Computed values

Within MS-PBEl, the MgAuAg3 (010) surface (Cmcm, orthorhombic) (film thickness 10.4 Å) is found to have a D(E) averaged from about 0.2 eV below to about 0.2 eV above E_F of 0.286 states/eV per atom.
Within r2SCAN+SOC, the LaZnAl (110) surface (C2/m, monoclinic) (film thickness 7.9 Å) is found to have a D(E) averaged from about 0.2 eV below to about 0.2 eV above E_F of 0.745 states/eV per atom.
Within HSE06, the (001) surface of Fe3PdNi6 (P21/m) (8.2 Å film) is found to have a D(E) averaged from about 0.2 eV below to about 0.2 eV above E_F of 0.239 states/eV per atom, an electron spin polarization in an energy window around E_F of 2.34 % and a maximum local spin moment of 3.394 μB.
Within LDA, a slab cut parallel to the (110) plane of Ir2CoGe4 (approximately 10 Å thick, indexed in the unit cell of the ordered structure) is found to have a D(E) averaged from about 0.2 eV below to about 0.2 eV above E_F of 0.623 states/eV per atom.